Calculated properties

r²SCAN+rVV10 run on Ge(100)-(2×1), with one SH and one H on each dimer, and every SH on the same side of the row, band of the Ge-S stretch of SH bonded to Ge (2 modes per cell) at the reacting site before the step S-H* + SiMe3(NMe2) → S-SiMe3* + HNMe2, 1.3 nm² cell finished: harmonic vibrational frequency (intensity-weighted average) = 376 cm^-1, harmonic frequency of the deuterated isotopologue (D replacing H) = 372 cm^-1
DFT-r2SCAN run on CuAu-I ordered InGaAs2 (space group P-4m2), C on As's site next to Te on As's site, In and Ga in alternate (001) planes (the real alloy is mostly random), charge 0, Cs symmetry, local vibrational mode: the 3rd highest of 3 finished: harmonic wavenumber ν̃ = 516 cm^-1, harmonic vibrational frequency (64-site supercell, single k-point) = 504 cm^-1, vibrational frequency in the harmonic approximation with the defect's C labelled as ¹³C rather than ¹²C = 496 cm^-1
r²SCAN+rVV10 run on clean Ru(0001) surface, band of the bend of CH bonded to two C, Pt and Ru (the highest in wavenumber of 8 such; one mode per cell) at the reacting site after the step Pt(MeCp)Me3 → C9H15Pt* + H* (Pt(MeCp)Me3 dissociates at a C-H bond of the ring's methyl), cell area 1.0 nm² (remark: such values missed their lab check in r2SCAN+rVV10; the product may have lower forms) finished: band position (harmonic approximation) = 1399 cm^-1
DFT-r2SCAN run on quartz-type germania, Ge-site vacancy neighboring H at an interstitial site, charge -1, C1 symmetry, local vibrational mode: the highest of 5, mainly a stretch of O-H (remark: rough, as the stretch pulls hard on its neighbours) finished: harmonic wavenumber ν̃ = 2812 cm^-1, harmonic vibrational frequency (72-site supercell, single k-point) = 2752 cm^-1, ω_harm (defect H → D) = 2056 cm^-1, harmonic frequency ω with an O atom 1.02 Å away from the defect's H labeled as ¹⁸O instead of ¹⁶O = 2802 cm^-1
HSE06 at r²SCAN's lattice run on bixbyite indium(III) oxide (space group Ia-3, #206), interstitial O, charge -2, C3 symmetry, local vibrational mode: the 2nd highest of 3, mostly of atoms other than the defect's O (remark: its lab check passed, but had no case like this) finished: harmonic vibrational frequency (80-site supercell, single k-point) = 691 cm^-1
r²SCAN+rVV10 run on a-InGaZnO4 with 6.9 surface OH sites per nm², band of the O-H stretch of OH bonded to two Zn (one mode per cell) at the reacting site after the step O-H* + O-SiH2(NEt2)* → (O)2SiH2* + HNEt2 (earlier: SiH2(NEt2)2 binds at O-H and loses NEt2 as HNEt2), cell area 1.2 nm² (remark: such values missed their lab check in r2SCAN+rVV10; one small patch, and a learned potential made the glass; the product may have lower forms) finished: band position (harmonic approximation) = 3770 cm^-1, anharmonic frequency (Morse estimate) = 3579 cm^-1, harmonic frequency of the deuterated isotopologue (D replacing H) = 2745 cm^-1
DFT-PBEsol run on clean Mo(110) surface, band of the C-H stretch of CH bonded to two C and Mo (one mode per cell) at the reacting site after the step RuCp2 → Ru(C5H5)* + C5H5*, cell area 1.1 nm² (remark: such values missed their lab check in r2SCAN+rVV10; the product may have lower forms) finished: band position (harmonic approximation) = 3117 cm^-1
PBEsol at r²SCAN's lattice run on zinc telluride, substitutional Al impurity at the Zn site neighboring a Zn-site vacancy, charge -1, Cs symmetry, local vibrational mode: the highest of 3, mainly a stretch of Te-Al finished: harmonic vibrational frequency (64-site supercell, single k-point) = 315 cm^-1
DFT-PBEsol run on NH2/NH-terminated β-Si3N4(0001) (6.0 NH2 nm⁻², 6.0 NH nm⁻²), band of the wag of NH2 bonded to Si (mixed with the bend of NH bonded to two Si; one mode per cell) at the reacting site after the step Ru(chd)(CO)3 → Ru(chd)(CO)2* + CO (chd = 1,3-cyclohexadiene), cell area 1.5 nm² (remark: such values missed their lab check in r2SCAN+rVV10; the product may have lower forms; less sure, as it couples to atoms that were held) finished: band position (harmonic approximation) = 709 cm^-1
r²SCAN+rVV10 run on α-cristobalite SiO2(101) slab bearing 4.9 single silanols (≡Si-OH) per square nanometer of surface, loss peak (mostly the O-H stretch of weakly hydrogen-bonded OH bonded to Si; the higher in wavenumber of 2 such) in the infrared difference spectrum (after less before, reacting groups only, field normal to the surface, 20 cm-1 line width) of the step O-H* + SiMe3(NC4H8) → O-SiMe2(NC4H8)* + CH4, cell area 1.6 nm² (remark: such values missed their lab check in r2SCAN+rVV10; the product may have lower forms) finished: band position (harmonic approximation) = 3773 cm^-1
r²SCAN+rVV10 run on hydroxylated m-ZrO2(-111) with 4.5 bridging OH/nm², gain peak (mostly the O-H stretch of hydrogen-bonded OH bonded to two Zr) in the infrared difference spectrum (after less before, reacting groups only, field normal to the surface, 20 cm-1 line width) of the step O-H* + HfCl4 → O-HfCl3* + HCl, cell area 1.3 nm² (remark: such values missed their lab check in r2SCAN+rVV10; the product may have lower forms) finished: band position (harmonic approximation) = 3669 cm^-1
DFT-PBEsol run on otherwise H-covered Si(110), band of the symmetric Ge-Cl stretch of Cl bonded to Ge (mixed with the Ge-Si stretch of Si bonded to Ge and three Si; motion of the slab's own bonds; one mode per cell) at the reacting site after the step GeCl4(g) → GeCl3* + Cl* (at two bonded surface atoms (bare Si and bare Si)), 1.3 nm² cell (remark: the product may have lower forms; less sure, as it couples to atoms that were held) finished: band position (harmonic approximation) = 403 cm^-1
rev-vdW-DF2 run on clean Cu(110) surface, band of the antisymmetric Cu-N stretch of N bonded to two C and two Cu (mixed with the skeletal bend at N bonded to two C and two Cu; one mode per cell) at the reacting site after the step SiMe3(NMe2) → SiMe3* + NMe2*, cell area 1.1 nm² (remark: such values missed their lab check in r2SCAN+rVV10; the product may have lower forms) finished: band position (harmonic approximation) = 378 cm^-1
rev-vdW-DF2 run on clean Ir(111) surface, band of the symmetric C-H stretch of CH3 bonded to Al (one mode per cell) at the reacting site before the step Cl* + AlMe2* → AlMe2Cl (earlier: AlMe2Cl monomer dissociates at its bond to Cl), cell area 1.0 nm² (remark: such values missed their lab check in r2SCAN+rVV10) finished: band position (harmonic approximation) = 2930 cm^-1
r²SCAN+rVV10 run on clean W(110) surface, gain peak (mostly the rock of CH3 bonded to N) in the infrared difference spectrum (after less before, reacting groups only, field normal to the surface, 20 cm-1 line width) of the step SiMe3(NMe2) → SiMe3* + NMe2*, cell area 1.1 nm² (remark: such values missed their lab check in r2SCAN+rVV10; the product may have lower forms) finished: band position (harmonic approximation) = 1188 cm^-1
DFT-r2SCAN run on indium phosphide, interstitial P, charge 0, Cs symmetry, local vibrational mode: the 3rd highest of 3 found about its light atoms, mostly of atoms other than the defect's P, in a phonon gap (remark: its lab check passed, but had no case like this) finished: harmonic wavenumber ν̃ = 252 cm^-1, harmonic vibrational frequency (64-site supercell, single k-point) = 254 cm^-1